Calculated properties

## rutile GeO$_{2}$, Fe-for-Ge substitution, charge -1, spin 5/2, about D2h symmetry, nucleus: Ge with 6 O at 1.84 to 1.93 Å, 2.87 Å from the atom with the most spin, mean of 2 alike
r2SCAN on HSE06 geometries results
remark: the isotropic part lacks core polarization
isotropic ⁷³Ge hyperfine constant: -0.99 MHz
⁷³Ge axial hyperfine parameter b (defined by A∥ = a + 2b): -0.12 MHz